Computed values

At the r²SCAN on HSE06 geometries level, the Ti-F pair (Ti_{Hf}–F_{O}) in HfO₄Zr (space group Pc) (polar orthorhombic phase, Hf and Zr in alternate (001) planes, charge +2, spin 1/2, on the O site with 1 Hf and 2 Zr at a mean 2.11 Å, about C1 symmetry, nucleus: Hf with 7 O at 2.11 to 2.22 Å, 2.16 Å from the atom with the most spin) shows an integrated spin magnetization in the atom's Voronoi volume of -0.007 electrons.